According to r2SCAN+rVV10//rev-vdW-DF2, the reaction CoCp(CO)2* + O* → Co(cyclo[CCHCHCHCH])(CO)2* + OH* on Co(0001) (remark: this method puts whole depositions too far uphill; its magnetic state may differ from rev-vdW-DF2's) has a reaction energy relative to isolated adsorbed species, without coadsorbate interactions of 0.11 eV.
According to PBEsol (partly with r2SCAN force constants) + T-matrix and Boltzmann transport, interstitial F in wurtzite BeO (P63mc) (charge -1, no free-carrier scattering, 1e20 defects/cm³) (remark: the same calculation in r2SCAN missed its lab check on dopants that give free carriers; the defect's scattering is probably a little low) has a mean defect-induced phonon scattering rate at 3 THz of 2.4 ns⁻¹, a mean defect-induced phonon scattering rate at 4 THz of 9.1 ns⁻¹, a mean defect-induced phonon scattering rate at 6 THz of 110 ns⁻¹, a mean defect-induced phonon scattering rate at 8 THz of 220 ns⁻¹, a mean defect-induced phonon scattering rate at 12 THz of 180 ns⁻¹ and a mean defect-induced phonon scattering rate at 16 THz of 190 ns⁻¹.
According to rev-vdW-DF2//r2SCAN+rVV10, the etch step (*O)SiF3 + HBr(g) → *OH + SiBrF3(g) (HBr breaking the last Si-O back bond; once the site has reacted with 2 HF) on amorphous SiO2 with 4.1 OH per nm² (at the Si that starts bonded to F at 1.56, F at 1.57, F at 1.57 and O at 1.60 Å, whose 1.60 Å bond breaks, 1.45 nm² cell) (remark: not checked against measurements; a better way to the gas may need less; one patch of a glass that a learned potential made; one site of one small amorphous model; the surface is metastable, as it has a lower form) has an energy required to desorb the volatile reaction product of 0.36 eV.
According to B2GP-PLYP-D3(BJ)//ωB97X-D3(BJ), gaseous acac (name: the neutral radical of the acetylacetonato ligand) has an EA_ad of 2.81 eV.
At the r2SCAN+rVV10 level, isolated Ta atom on free-standing monolayer octahedral (1T) PtSe2 with one Pt site vacant (landing site when arriving from above) (remark: the atom pulls one of the sheet's from its place) shows a net Bader charge of Ta of 1.86 e, a μ_Ta (Hirshfeld) of 0.35 μB, a total magnetisation of 1 μB, a shortest tantalum–selenium distance of 2.49 Å and a shortest tantalum–platinum distance of 3.25 Å.
According to LC-ωPBE-D3(BJ)/SMD//B3LYP-D4 with no outer waters, the aqueous conversion of [Pb(C2H2N3)(H2O)3]⁺ (distorted seesaw, singlet, ligand bound by 1 ring N) to [Pb(C2H2N3)(H2O)4]⁺ (square pyramidal, singlet, ligand bound by 1 ring N) (balanced by liquid water; ligand, in any protonation state: 1,2,4-triazole) (remark: not checked against measurements) has a standard ΔG at 25 °C of 7.4 kJ mol⁻¹.
According to hybrid DFT (HSE06), an O vacancy with added N near the interface of amorphous Al2O3 on amorphous InGaZn4O7 (0.2 Å into the amorphous Al2O3 from interface 1) (remark: one site in one model; shallow levels aren't counted; includes a wider rearrangement of the stack; a charge that is stable in HSE06 wasn't tried in r2SCAN) has an equilibrium trap charge state with EF at Ev of a-InGaZn4O7 of 3 e and an equilibrium defect charge in the n-type limit, EF = EC of amorphous InGaZn4O7 of -1 e.
At the RPBE level, Pt_3/WC(0001)-W (clean surface, W-terminated) (lowest-lying isomer found, unreacted with the support) (remark: the same calculation in r2SCAN+rVV10 missed its lab check) shows a cluster binding energy per atom vs. separated adatoms on the surface (positive = bound) of 0.01 eV, an adatom detachment energy (one atom, final state an isolated adatom) of 0.09 eV, an E_form per atom (vs. bulk metal) of -0.87 eV and a mean adsorption energy per atom relative to free atoms (positive = exothermic) of 5.70 eV.
At the transition-state theory on rev-vdW-DF2//r2SCAN+rVV10 (no better than guessing on published processes) level, the initial uptake of RuO4 after the inhibitor trimethoxy(propyl)silane (100 Pa; a full layer wherever it stays) on bare TiN(100) versus amorphous SiO2 with 4.1 OH per nm² (precursor supplied at 10 Pa) (remark: this method missed its lab check on sticking probabilities; first steps on ideal surfaces, not a film's selectivity; one patch of a glass that a learned potential made; the limits are for a further step that takes 1 s or no time; the slab has a lower form; this approach missed its lab check on selectivity; uptake on TiN(100) may be too high) shows a lower limit of lg(r_TiN(100)/r_SiO2) at 150 °C of 12.2, a lower limit of lg(r_TiN(100)/r_SiO2) at 250 °C of 10.7, a lower limit of lg(r_TiN(100)/r_SiO2) at 350 °C of 9.6, a log10 of the TiN(100)/SiO2 uptake rate ratio, upper limit, at 150 °C of 24.7, a log10 of the TiN(100)/SiO2 uptake rate ratio, upper limit, at 250 °C of 23.1 and a log10 of the TiN(100)/SiO2 uptake rate ratio, upper limit, at 350 °C of 21.9.
At the ωB97M-V//ωB97X-D3(BJ) level, the gas-phase protolysis Ru(C2H5)Cp(CO)2 + CH3CH(CH3)OH → Ru(CH3CH(CH3)O)Cp(CO)2 + C2H6 (remark: this method missed its lab check on transition metals' reaction enthalpies) shows an enthalpy of reaction at 298 K of 10.0 kJ mol⁻¹, a ΔrG(100 °C, 1 bar) of 20.7 kJ mol⁻¹, a ΔrG(200 °C, 1 bar) of 24.2 kJ mol⁻¹, a ΔrG(300 °C, 1 bar) of 28.0 kJ mol⁻¹ and a ΔrG(400 °C, 1 bar) of 31.8 kJ mol⁻¹.
At the PBEsol on HSE06+D3(BJ) geometries level, the model's 8 O atoms bonded to one H and one Si in the amorphous SiO2 in a stack of amorphous SiO2 on monolayer MoS2 (remark: atoms' shifts narrowly missed their lab check; one small model of the interface) shows a mean O 1s chemical shift (initial state) from the average binding energy in the bulk-like region of the amorphous SiO2 of -0.12 eV, a minimum O 1s binding energy shift without final-state screening, measured from the average line inside the amorphous SiO2 of -0.40 eV and a maximum initial-state O 1s XPS chemical shift, measured from the mean peak position inside the amorphous SiO2 of 0.46 eV.
At the HSE06 on r2SCAN+rVV10 geometries level, tetragonal (P42/nmc) ZrO2 with Sr on 3.12% of the cation sites and compensating vacancies on 1.56% of the O sites (clamped to the polar phase's (001) plane at -2% biaxial strain, in its own lowest orientation, one quasi-random Zr31SrO63 cell) (remark: the same calculation in r2SCAN+rVV10 missed its lab check) shows an energy relative to the polar o-phase (Pca2_1) film of 18.6 meV per formula unit.
According to ωB97X-D3(BJ), gaseous RuBr⁻ (quintet, anion of: ruthenium monobromide) has a d(Ru–Br) of 2.524 Å.
According to DD-PBE0 on HSE06 geometries, Cu_{i} in α-Al2O3 (R-3c, no. 167) (charge +3, spin 1, about S6 symmetry, nucleus: Cu with 6 O at 1.92 Å, part of the defect and with the most spin) has a net spin within the atom's Voronoi cell of 1.045 electrons.
At the r2SCAN on HSE06 geometries level, N on O's site in rutile GeO2 (P42/mnm) (charge +2, spin 1/2, about C1 symmetry, nucleus: O with 3 Ge at 1.89 to 1.92 Å, 2.34 Å from the atom with the most spin) (remark: this charge is never the stable one) shows a ¹⁷O quadrupole coupling constant of 7.12 MHz and a net spin within the atom's Voronoi cell of 0.089 electrons.
According to transition-state theory on rev-vdW-DF2//r2SCAN+rVV10 (no better than guessing on published processes), the initial uptake of pentakis(dimethylamido)tantalum after the inhibitor acetic acid (100 Pa; a layer with a one-molecule gap in each cell wherever it stays, which leaves SiOCH with none) on pristine Cu(111) against a methylated amorphous SiO2 model of SiOCH bearing 2.8 Si-CH3 and 1.4 OH groups per nm² (precursor supplied at 10 Pa) (remark: this method missed its lab check on sticking probabilities; first steps on ideal surfaces, not a film's selectivity; one patch of a glass that a learned potential made; the limits are for a further step that takes 1 s or no time; the slab may have a lower form; this approach missed its lab check on selectivity; uptake on Cu(111) is rough) has a lower bound on log10(r_uptake on Cu(111) / r_uptake on SiOCH) at 150 °C of -20.5, a lower bound on log10(r_uptake on Cu(111) / r_uptake on SiOCH) at 250 °C of -17.7, an upper limit of log10 of the uptake rate on Cu(111) over that on SiOCH at 150 °C of -19.0 and an upper limit of log10 of the uptake rate on Cu(111) over that on SiOCH at 250 °C of -16.4.
According to PBEsol ΔSCF on r2SCAN geometries, a Zr atom (bonded to 7 O at 1.99 to 2.79 Å; bonded to the added O; 3.6 Å into the amorphous ZrO2 from the electrode's outer plane) at interstitial O (1.7 Å into the amorphous ZrO2 from the electrode's outer plane) in a stack of TiN(001)/a-ZrO2/TiN(001) stack with 5.2 extra O atoms per nm² (remark: atoms' shifts narrowly missed their lab check; one small model of the interface; includes a wider rearrangement of the stack; atoms move off their sites) has a defect-induced shift in the Zr 3d binding energy of the same atom of -0.26 eV, a contribution of initial-state effects to the zirconium 3d XPS shift compared with the same atom without the defect of -0.48 eV and a screening part of the defect-induced Zr 3d core-level shift (same atom, with vs. without the defect) of 0.22 eV.
According to r2SCAN-D4/SMD//B3LYP-D4, Si-O bond breaking by HF(aq) in SiO2 modeled as a Si(OH)3-OSiH3 cluster (no further explicit waters, etchant at 1 mol/L, associative path) (remark: this method missed its lab check) has a free energy of the pre-reaction complex with respect to the isolated reactants at 25 °C of 4.7 kJ mol⁻¹, a Gibbs free energy of the first transition state (Si-F bond formation and H transfer) relative to the separated reactants at 25 °C of 89.9 kJ mol⁻¹, a ΔG of the adduct intermediate with respect to the separate reactants at 25 °C of 1.9 kJ mol⁻¹, a free energy of the second transition state (Si–O bond breaking and hydrogen transfer) with respect to the isolated reactants at 25 °C of 82.3 kJ mol⁻¹ and a Gibbs free energy of the product complex relative to the separated reactants at 25 °C of -10.5 kJ mol⁻¹.
According to HSE06-D3(BJ)//r2SCAN+rVV10, the reaction Mg(C5H5)2(g) → MgC5H5* + C5H5* (dissociative adsorption; MgC5H5 goes to the N atom and C5H5 to the In atom) at two bonded surface atoms (bare In and bare N) on clean (10-10)-oriented InN surface (1.61 nm² surface cell) (remark: not checked against measurements) has a reaction energy from separated reactants to product of -2.91 eV.
According to r2SCAN+rVV10, a 4-atom Ir cluster on bare wurtzite ZnO(10-10) (remark: this method missed its lab check; reactions weren't searched for, so a lower one may exist) has an energy difference E(surface bonds broken) − E(lowest intact form) of -0.77 eV.
At the r2SCAN+rVV10 level, the reaction Hf(OtBu)4 → C16H35HfO4* + H* (by C-H scission; Hf(OtBu)4 = tetrakis(tert-butoxo)hafnium) at a full inhibitor layer of acetylacetone (enol) (bound by Hacac → C5H7O2* + ½ H2; 2.5 per nm²) on clean Ru(0001) (1.57 nm² supercell) (remark: the inhibitors move aside, over an unknown barrier) shows a reacting C···H separation at the transition state of 1.72 Å, a reacting H···Ru separation at the transition state of 1.66 Å and a reacting C···Ru separation at the transition state of 2.29 Å.
At the ωB97X-D3(BJ) level, gaseous Sc(MeCp)3 (name: tris(methylcyclopentadienyl)scandium) shows a q_Hirshfeld(Sc) of 0.42 e and a Hirshfeld charge on each methylcyclopentadienyl ligand of -0.14 e.
According to HISS, O2 as a molecular interstitial in an amorphous InGaZnO4 matrix (void-adjacent site, q = 0 geometry: triplet O2, no metal bond on one O, d(O–Zn) = 2.46 Å for the other, EF = E_CBM, referenced to gas-phase O2) (remark: a learned potential made the glass; not checked against measurements, and a related check on crystals missed; without dispersion; one site in one model) has a formation energy in charge state 0 of 1.26 eV, a formation energy in charge state -1 of -0.51 eV and a formation energy in charge state -2 of -1.19 eV.
According to r2SCAN+rVV10, the band of the N-H stretch of hydrogen-bonded NH bonded to Hf and Si (one mode per cell) at the reacting site after the step N-H* + Hf(MeCp)2Me(OMe) → N-Hf(MeCp)2(OMe)* + CH4 on β-phase Si3N4 (0001) surface with areal densities of 6.0 NH2/nm² and 6.0 NH/nm² (cell area 1.5 nm²) (remark: not checked against measurements; the product may have lower forms) has an IR intensity per cell with the field normal to the surface of 60 km/mol.
At the DD-PBE0 level, amorphous gallium zinc oxide (1:1 Ga:Zn) with one O replaced by F (on O site, pre-defect bond distances to Ga/Zn/Zn = 1.80/1.85/1.96 Å) (remark: a learned potential made the glass; not checked against measurements; one site in one model; the ion has left its site, so it's more like an interstitial near a neutral vacancy; includes a lasting rearrangement of the glass) shows a (+/-) level's depth below the conduction band minimum of 0.42 eV.
At the LAK on r2SCAN geometries level, a Zn atom (bonded to 5 O; 3.36 Å from the defect) at an O vacancy holding one H (charge +1; as H on metal; the missing O was bonded to 1 In, 2 Ga and 1 Zn; nearest metals Ga at 1.8 Å, Zn at 1.9 Å, In at 2.6 Å, Ga at 2.9 Å and Ga at 3.3 Å) in amorphous In-Ga-Zn oxide (In:Ga:Zn = 1:3:6) (remark: such values missed their lab check; a learned potential made the glass; includes a lasting rearrangement of the glass) shows a ⁶⁷Zn quadrupolar coupling constant C_Q of 14.0 MHz.
At the DFT (LDA) level, wurtzite AlN with Y on 16.7% of the cation sites ((0001) film at 0% biaxial strain, one quasi-random Al40Y8N48 cell, single domain) (remark: the same calculation in r2SCAN+rVV10 missed its lab check) shows an out-of-plane d33,f of a substrate-clamped film of 7.13 pm/V.
At the ωB97M-V//ωB97X-D3(BJ) level, the gas-phase ion-pair formation e⁻ + GeMe(SiH3) → GeMe⁺ + SiH3⁻ + e⁻ (remark: not checked against measurements) shows a reaction threshold energy from thermochemistry at 0 K of 7.85 eV.
At the harmonic transition-state theory on rev-vdW-DF2 level, SiCl2OCH(CH3)2* → CH3CH(CH3)O* + SiCl2* on Si-terminated C54-TiSi2(111) (remark: this method missed its lab check on barriers) shows a log10(k1/s⁻¹), forward step, T = 200 °C of 6.1, a log10(k1/s⁻¹), forward step, T = 300 °C of 7.4, a log10(k1/s⁻¹), forward step, T = 400 °C of 8.2 and a log10 of the reverse rate constant in s⁻¹ at 300 °C, per site at unit coverages of 10.4.
According to DFT (LDA), vacancy-compensated antipolar Pbca-HfO2 (6.25 cation% Gd, 3.12 cation% Ti, 1.56% of O sites vacant) (stress-free, Hf29Gd2TiO63 SQS supercell, one configuration) (remark: not checked against measurements) has a smallest pseudocubic lattice constant of 4.981 Å, an intermediate-length cell edge in the pseudocubic setting of 5.008 Å and a longest edge of the pseudocubic cell of 5.189 Å.
According to scalar-relativistic ωB97M-V, an isolated neutral Cd–Ba atom pair (pair energy minus the sum of the isolated-atom energies, lowest state found) (remark: not checked against measurements) has a V(r = 1.4 Å) of 58.19 eV, a V(r = 1.5 Å) of 40.71 eV, a V(r = 1.6 Å) of 28.87 eV, a V(r = 1.8 Å) of 15.07 eV, a V(r = 2 Å) of 8.282 eV and a V(r = 2.2 Å) of 4.797 eV.
According to PBEsol (partly with r2SCAN force constants) + T-matrix and Boltzmann transport, C_{i} in wurtzite AlN (direction-averaged, q = +2, n_def = 1e20 cm⁻³, carrier-phonon scattering not included) (remark: the same calculation in r2SCAN missed its lab check on dopants that give free carriers; the defect's scattering is probably a little low; from a small supercell, whose images affect the defect strongly) has a lattice thermal conductivity κL at 300 K with the defect modeled as a massless force-constant perturbation of 123 W/m·K.